* YCuGeSe₃ in Cmcm: r2SCAN CBM effective mass 0.43 mₑ
* CsAmSe₂ in R3̄m: r2SCAN+rVV10 occupied Se 4p band centre relative to EF -2.16 eV
* CdB₂O₂(OH)₄ in C2/c: r2SCAN O 2p orbital occupancy per atom 5.0, occupied O 2p band center relative to the valence band maximum -3.19 eV
* Tl₅SbSe₄Cl₂ in Amm2: r2SCAN+rVV10 average Bader volume of Tl 32.7 Å3, average Bader volume of Sb 21.4 Å3, average Bader volume of Se 33.3 Å3, average Bader volume of Cl 30.9 Å3
* Ag₂Hg₂I₃ in C2/m: r2SCAN+rVV10 volume 35.2 Å3/atom
* Rb₃LaU₂S₆ in C2/m: r2SCAN+rVV10 average Bader volume of Rb 28.0 Å3, average Bader volume of La 21.7 Å3, average Bader volume of U 22.0 Å3, average Bader volume of S 33.5 Å3
* Y₄Bi₂AsSe in P2/m: r2SCAN+rVV10 shortest Y–As distance 2.92 Å, shortest Y–Se distance 2.97 Å, shortest Y–Bi distance 3.07 Å
* HfNiZnAl in F4̄3m: r2SCAN intraband plasma frequency 5.31 eV, Fermi velocity vF (rms) 6.95 ×10⁵ m/s, product of resistivity and mean free path 12.2 ×10⁻¹⁶ Ω m²
* CsRb₂YCl₆ in P2₁/c: r2SCAN+rVV10 enthalpy of formation -2.50 eV/atom
* Eu₂BiFeO₇ in Imma: HSE06 computed bandgap energy 0.99 eV
* HfZn2Al in P4/mmm: r2SCAN shortest Hf–Al distance 2.83 Å, closest Zn–Zn contact distance 2.83 Å
* Cr2FeGaN in P4/mmm: r2SCAN magnetic moment 0.00 μB/atom
* NH₄KI₂ in I4₁/amd: r2SCAN I 5p orbital occupancy per atom 5.7, occupied I 5p band center relative to the valence band maximum -0.49 eV
* TlInPaBr6 in P-31c: r2SCAN+rVV10 magnitude of the Pa spin magnetic moment with spin-orbit coupling 0.90 Bohr magnetons, total spin moment M_spin with spin–orbit coupling (SOC) 0.93 μB per formula unit
* La3Ni2RhPt6 in R-3m: r2SCAN volume scaling exponent of the magnetic moment 2.51, bulk modulus 162 GPa
* Y4C2SbS in P-6m2: r2SCAN enthalpy of formation -1.16 eV/atom
* TlSbTe₂ (thallium antimony telluride) in R3̄m: r2SCAN+rVV10 G-modulus 21.7 GPa, Young's modulus E 54.2 GPa, Poisson's ratio (μ) 0.25, ρ_calc 7.25 g/cc, bulk modulus 35.3 GPa, Ranganathan–Ostoja-Starzewski anisotropy index 2.8; vs expt.: density 7.34 g/cm³ (X-ray density)
* Pd₆Zn₅ in Immm: r2SCAN color coordinate L* 79, redness (a*) 3, color parameter b* 2, C* (CIELAB color) 4
* La₆CoZn₂ in P6̄2m: r2SCAN intraband plasma frequency 2.53 eV, Fermi velocity vF (rms) 2.48 ×10⁵ m/s, product of resistivity and mean free path 20.7 ×10⁻¹⁶ Ω m², smallest intraband plasma frequency 2.08 eV, maximum plasma frequency 3.25 eV, resistivity scaling figure of merit ρλ for the best axis 12.1 ×10⁻¹⁶ Ω m²
* MnF₃·3H₂O in P2₁/c: r2SCAN+U+rVV10 enthalpy of formation -1.62 eV/atom
* Mg₂GeI₆ in P3̄1m: r2SCAN+rVV10 Mg-site Vzz 0.007 ×10²¹ V/m², Mg-site field-gradient asymmetry parameter 0.00, abs(CQ) for Mg 0.034 MHz, max. NQR freq. (Mg) 0.010 MHz, Ge-site Vzz -0.038 ×10²¹ V/m², Ge-site field-gradient asymmetry parameter 0.00
* CsRbPdH₂ in R3m: r2SCAN+rVV10 mean net atomic charge of Cs from Bader analysis 0.72 e, mean net atomic charge of Rb from Bader analysis 0.78 e, mean net atomic charge of Pd from Bader analysis -0.55 e, mean net atomic charge of H from Bader analysis -0.47 e
* ordered Ba₀.₅Sr₀.₅O in P4/mmm: r2SCAN Pugh ratio (K/G) 1.82, compressional wave velocity 5.11 km/s, transverse sound velocity 2.88 km/s, vm 3.20 km/s, T_Debye 355 K, κ_min 0.84 W m⁻¹ K⁻¹
* Zn(NO₃)₂ (zinc nitrate) in Pa3̄: r2SCAN mean net atomic charge of Zn from Bader analysis 1.47 e, mean net atomic charge of N from Bader analysis 0.93 e, mean net atomic charge of O from Bader analysis -0.55 e